Calculated properties

According to PBE0-D3(BJ)//ωB97X-D3(BJ), the pre-reactive complex for gas-phase ligand exchange between RhCl(PF₃)₂ and Zn(C₂H₅)₂ to form Rh(C₂H₅)(PF₃)₂ and Zn(C₂H₅)Cl (singlet) (remark: not checked against measurements) has a ΔH(298 K) relative to separated reactants of -86.7 kJ mol⁻¹.
According to r²SCAN on HSE06 geometries, Al$_{Hf}$ in ordered Hf$_{0.5}$Zr$_{0.5}$O$_{2}$ in Pc (polar orthorhombic phase, Hf and Zr in alternate (001) planes, charge +1, spin 1, about C1 symmetry) (remark: a lower, rearranged state exists) has a N↑ − N↓ summed over all Al atoms of -0.01 electrons, a N↑ − N↓ summed over all Hf atoms of -0.03 electrons, a N↑ − N↓ summed over all O atoms of 2.06 electrons and a N↑ − N↓ summed over all Zr atoms of -0.03 electrons.
At the HSE06 on r²SCAN geometries level, an O atom (bonded to 4 In; 2.81 Å from the defect) at an O vacancy holding one H (charge -1; as H on metal; the missing O was bonded to 2 In and 2 Zn; nearest metals Zn at 1.8 Å, In at 2.0 Å, Zn at 2.3 Å, In at 2.7 Å and In at 3.7 Å) in amorphous In-Ga-Zn oxide (In:Ga:Zn = 5:1:6) (remark: such values missed their lab check; a learned potential made the glass; it may ionize in a larger cell; metals trap two of the electrons, and in HSE06 such forms are almost never as stable as charge +1) shows a ¹⁷O quadrupolar coupling constant C_Q of 4.65 MHz.
According to ωB97M-V without VV10//ωB97X-D3(BJ), gaseous GaCl(OiPr) (name: chloro(isopropoxo)gallium) (remark: not checked against measurements) has a static isotropic electronic polarizability α$_{iso}$ of 13.5 Å3.
According to binary-encounter-Bethe (BEB) theory on Hartree-Fock orbitals with an ωB97M-V threshold, gaseous ZrCl2(OEt) (name: dichloro(ethoxo)zirconium) (remark: not checked against measurements; Hartree-Fock's electronic state may differ from DFT's) has an electron-impact total ionization cross section (TICS) at 50 eV of 15.8 Å², an electron-impact total ionization cross section (TICS) at 70 eV of 16.8 Å², an electron-impact total ionization cross section (TICS) at 100 eV of 16.4 Å², an electron-impact total ionization cross section (TICS) at 200 eV of 13.1 Å², an electron-impact total ionization cross section (TICS) at 500 eV of 7.69 Å² and an electron-impact total ionization cross section (TICS) at 1000 eV of 4.66 Å².
According to DFT (r2SCAN), B$_{Si}$ in β-silicon nitride in P6$_{3}$/m (charge -1, Cs symmetry) has an average B–N bond length over 4 bonds to the defect B of 1.620 Å and a net μ$_{spin}$ of 0 μB.
According to HSE06 on r²SCAN geometries, an In atom (bonded to 5 O; to 6 O without the defect; 3.61 Å from the defect) at an O vacancy (charge +2; the missing O was bonded to 2 In and 2 Zn; nearest metals Zn at 1.8 Å, In at 2.3 Å, Zn at 2.9 Å, In at 2.9 Å and Zn at 3.2 Å) in amorphous phase of In-Ga-Zn-O with 2:1:2 cation stoichiometry (remark: such values missed their lab check, which had only other elements; a learned potential made the glass) has a C_Q (e²qQ/h) of ¹¹⁵In of -249 MHz.
At the PBE0-D3(BJ)//ωB97X-D3(BJ) level, H atom loss from gaseous CH$_{2}$FCHF$_{2}$ to form CH$_{2}$FCF$_{2}$ (parent molecule: 1,1,2-trifluoroethane) (remark: not checked against measurements) shows a bond cleavage energy at 0 K of 4.09 eV.
At the LAK on r²SCAN geometries level, a Zn atom (bonded to 5 O; 3.53 Å from the defect) at interstitial H (charge -1; as a hydroxyl; nearest metals In at 2.3 Å, Zn at 2.4 Å, Zn at 2.5 Å, Zn at 2.5 Å and Zn at 2.6 Å) in amorphous InZnO_x (In/Zn = 1/5) (remark: such values missed their lab check; a learned potential made the glass; metals trap two of the electrons, and in HSE06 such forms are almost never as stable as charge +1; the sign means little, as η is near 1) shows a ⁶⁷Zn C_Q of 22.2 MHz.
At the r²SCAN + harmonic transition-state theory level, near-interface Si dangling bond (back bonds: 2 N, 1 O) in Si$_{4}$O$_{5}$N$_{2}$ on Si(001) (1.9 Å into the amorphous Si4O5N2 from interface 1, total charge 0, reaction: Si-H + H2O → Si-OH + H2) (remark: one path at one site in one model; only H's modes are counted; no tunnelling; not checked against measurements) shows a forward H/D kinetic isotope effect at 125 °C of 4.0, a forward H/D kinetic isotope effect at 400 °C of 2.5, a deuterium kinetic isotope effect (k$_{H}$/k$_{D}$) for the backward reaction at 125 °C of 1.3 and a deuterium kinetic isotope effect (k$_{H}$/k$_{D}$) for the backward reaction at 400 °C of 1.6.
At the PBEsol ΔSCF on HSE06 geometries level, a Hf atom (bonded to 8 O at 2.04 to 2.42 Å; 5.2 Å into the amorphous HfO2 from the interface) in a stack of amorphous HfO$_{2}$/amorphous In$_{3}$GaZn$_{2}$O$_{8}$ heterostructure (remark: atoms' shifts narrowly missed their lab check; one small model of the interface; the frozen core made Hf's shifts 21% too large in test molecules) shows a ΔBE(Hf 4f) vs. the amorphous HfO$_{2}$ interior mean of -0.35 eV, an initial-state (IS) term of the Hf 4f core-level shift (CLS) with the mean line inside the amorphous HfO$_{2}$ taken as zero of -0.33 eV and a final-state term of ΔE$_{B}$(Hf 4f) relative to the mean line inside the a-HfO$_{2}$ of -0.02 eV.
At the rev-vdW-DF2 level, the reaction H2* → 2 H* on Al/Sc-terminated Al3Sc(111) precovered with 13.8 N per nm² (1.16 nm² cell) (remark: this method missed its lab check on clean surfaces' barriers; the surface itself rearranges; counts from the reactant's rearranged layer; the layer is metastable; it binds differently on the clean surface) shows a ΔΔE_TS (covered − clean, each vs. gas phase) of 0.47 eV.
According to DFT (r2SCAN), P$_{Ga}$ in zinc-blende gallium arsenide in F-43m (neutral) has a distance of the phosphorus atom from its nominal lattice position of 0.00 Å.
At the hybrid DFT (HSE06) level, C on Al's site next to interstitial H in α-Al2O3 in R-3c (charge +1, spin 1/2, about C1 symmetry, nucleus: H with 1 O at 0.98 Å, part of the defect, 2.16 Å from the atom with the most spin) (remark: this charge is never the stable one) shows a ¹H HFC A$_{xx}$ (principal value of smallest magnitude) of -1.84 MHz, a ¹H hyperfine parameter A$_{2}$ (principal values ordered by magnitude) of -5.82 MHz and a largest-magnitude principal value of the ¹H hyperfine tensor of 8.20 MHz.
According to rev-vdW-DF2, the dissociation of adsorbed CH$_{3}$N(CH$_{2}$)CH$_{3}$ into adsorbed CH$_{3}$N(CH)CH$_{3}$ and H on Co(0001) (remark: not checked against measurements) has a reaction energy E$_{rxn}$, non-interacting separate adsorbates of -0.05 eV.
According to vdW-DF2, Al(CH3)3 on a clean ZrN(100) slab (coverage 0.73 per nm², intact) (remark: the same calculation in r2SCAN+rVV10 missed its lab check; counts from the monomer, though the vapour can be largely dimers) has an E$_{ad}$ (negative values indicate attraction to the surface) of -1.64 eV.
At the r²SCAN molecular dynamics level, a recoiling C atom in SiC in F-43m (bonded to 4 Si, 184-atom cell at 0 K, kicked along [-0.08 -1 -0.75], 33° from pointing at a bonded neighbour, on a line that passes 0.5 Å from the C atom 3.0 Å ahead, one trajectory after a recoil of 29.7 eV) shows an excess potential energy over the defect-free crystal at t = 24.18 fs of 18.18 eV, an excess potential energy over the defect-free crystal at t = 36.8 fs of 23.63 eV, an excess potential energy over the defect-free crystal at t = 54.89 fs of 23.48 eV, an excess potential energy over the defect-free crystal at t = 82.52 fs of 19.72 eV, an excess potential energy over the defect-free crystal at t = 121.45 fs of 22.05 eV and an excess potential energy over the defect-free crystal at t = 181.05 fs of 19.23 eV.
According to PBE0-D3(BJ)//ωB97X-D3(BJ), the gas-phase dissociative electron attachment e⁻ + TiCl(OEt) → Ti(OEt) + Cl⁻ (remark: not checked against measurements; a ground state's spin is unsure) has a thermochemical threshold at 0 K of 1.70 eV.
According to B2GP-PLYP-D3(BJ)//ωB97X-D3(BJ), the gas-phase ion-pair formation e⁻ + AlH(NCO) → Al(NCO)⁺ + H⁻ + e⁻ (remark: not checked against measurements) has a thermochemical threshold at 0 K of 10.05 eV.
According to scalar-relativistic r²SCAN, a free pair of neutral sodium and tellurium atoms (lowest electronic state found) has an E(HOMO) at a distance of 0.25 Å of -3.22 eV, an E(HOMO) at a distance of 0.3 Å of -2.99 eV, an E(HOMO) at a distance of 0.35 Å of -1.93 eV, an E(HOMO) at a distance of 0.45 Å of -1.85 eV, an E(HOMO) at a distance of 0.5 Å of -2.01 eV and an E(HOMO) at a distance of 0.6 Å of -2.99 eV.
At the transition-state theory on HSE06-D3(BJ)//r²SCAN+rVV10 level, tricarbonyl(trimethylenemethane)ruthenium adsorbed on a full inhibitor layer of aniline (bound by aniline → C6H6N* + H*; 1.4 per nm²) on amorphous SiO$_{2}$ after drying, with exposed, strained Si and a free OH coverage of 1.4 per nm² (1.45 nm² cell, gas at 10 Pa) (remark: not checked against measurements; one patch of a glass that a learned potential made; the slab has a lower form; with estimated vibrations) shows a log10 of the equilibrium fractional coverage by the intact molecule at 250 °C, ignoring reactions of -7.3.
At the r²SCAN ΔSCF level, the (H$_{i}$–O$_{i}$) defect complex in beta-gallium oxide in C2/m (charge +1, on the O site with 3 Ga at 1.84 to 1.94 Å, atom: Ga with 4 O at 1.81 to 1.95 Å, 2.2 Å from the defect) (remark: such values missed their lab check, which had only other elements) shows a Ga 2p core-level shift relative to the same site in the perfect crystal of 0.74 eV, a Ga 2p XPS chemical shift vs. the mean of all gallium sites in the defect-free crystal of 0.79 eV, a Ga 2p initial-state CLS vs. the equivalent site in defect-free bulk of 0.75 eV and a screening contribution to the Ga 2p binding-energy shift with respect to the corresponding site in the pristine crystal of -0.01 eV.
According to LAK on r²SCAN geometries, an O atom (bonded to 1 In and 2 Ga; 2.71 Å from the defect) at an O vacancy holding one H (charge -1; as H on metal; the missing O was bonded to 4 Ga; nearest metals Ga at 1.7 Å, Ga at 2.0 Å, Ga at 2.2 Å, Ga at 2.2 Å and Ga at 3.3 Å) in amorphous InGaO_x (In/Ga = 1/2) (remark: such values missed their lab check; a learned potential made the glass; it may ionize in a larger cell; metals trap two of the electrons, and in HSE06 such forms are almost never as stable as charge +1) has a ¹⁷O quadrupolar coupling constant C_Q of 4.89 MHz.
According to TASK on r²SCAN geometries, the coherent twin boundary on (111) in GaSb in F-43m (a rotation twin, under 2% compressive biaxial strain in the plane, repeated every 36 Å) (remark: not checked against measurements; a shift away from the gap comes only from the repetition) has a calculated bandgap narrowing of 0.003 eV, a VBM shift relative to the perfect crystal of 0.011 eV and a conduction-band-edge shift with respect to the defect-free crystal, ΔE$_{CBM}$ of 0.008 eV.